First-principles data

NiCu₄Al₅ (space group P3m1, #156) was studied in mBEEF, where its density of states within about 0.2 eV of the Fermi level equals 0.358 states/eV per atom.

C₁₈H₄I₄N₄S₄ (space group P-1, #2) was studied in r2SCAN+D3(BJ), where its formation energy equals 0.1 eV/atom.

ullmannite-type IrBiSe (ε = +1.6% along [111], all other strain components zero) was studied in GLLB-SC, where its mean electron effective mass equals 0.32 m_e.

C₇H₅Br₂NO₂ (space group P-1, #2) (3 GPa) was studied in r2SCAN+D3(BJ)-ATM (remark: doubtful), where its hole mass (harmonic mean over directions) equals 2.325 m_e.

V₂IrNi₂Si₄ (space group P3m1, #156) (ε_[0001] = +1%, uniaxial) was studied in DFT (PBEsol), where its volume equals 14 Å³/atom.

Mn₂Fe₃Pt₂Ni (space group Pmm2, #25) (9 GPa) was studied in r2SCAN+rVV10 (remark: not the ground state), where its density of states within about 0.2 eV of the Fermi level equals 0.613 states/eV per atom, its spin polarisation near the Fermi level equals -50.28 % and its largest spin moment on one atom equals 3.783 μB.

Within DFT (PBEsol), IrCo₂ (space group P-3m1, #164) ((0001) in-plane biaxial strain of +2.4%) is found to have a volume of 12 Å³/atom.

HfGeN2O (space group Cc) (-0.5% biaxial strain in the (001) plane) was studied in mBJ, where its calculated band gap equals 5.1 eV.

La₂FeGaC (space group P4/mmm, #123) (at the lattice parameters of Sc₂FeGaC) was studied in r2SCAN meta-GGA, where its mean distance to the nearest neighbour equals 2.212 Å and its mean distance from the La site to its 2 nearest neighbours equals 2.266 Å.

NiPdAu₂In (space group P3m1, #156) was studied in HSE06 hybrid DFT, where its density of states within about 0.4 eV of the Fermi level equals 0.387 states/eV per atom.

CdHg₄SeTe₄ (space group Imm2, #44) was studied in DFT-LDA (remark: doubtful: it includes the strain energy of another functional's geometry), where its formation energy equals -0.2 eV/atom.

Within SCAN, Cs₂KRbTe₆ (space group Cm, #8) is found to have a calculated band gap of 0.8 eV.

Within r2SCAN meta-GGA, MgLi₂SnS₄ (space group I-42m, #121) is found to have a shear modulus (Hill average) of 17.98 GPa, a Young's modulus (Hill average) of 47.15 GPa, an elastic constant C11 of 58.49 GPa, an elastic constant C12 of 41.20 GPa and an elastic constant C13 of 32.08 GPa.

Within DFT (PBEsol), caesium hexafluorobromate (space group R-3m, #166) is found to have a formation energy of -1.6 eV/atom.

KB2AsO6 (space group R-3) was studied in r2SCAN meta-GGA (remark: doubtful), where its hole mass (harmonic mean over directions) equals 2.926 m_e.

AgIrS₂ (space group P-3m1, #164) was studied in DFT-LDA (remark: doubtful: it relaxed to a cell whose proportions differ from the given one's by over 8%), where its hole mass (harmonic mean over directions) equals 1.427 m_e, its shear modulus (Hill average) equals 15.85 GPa, its Young's modulus (Hill average) equals 45.73 GPa, its elastic constant C11 equals 201.3 GPa and its elastic constant C12 equals 102.7 GPa.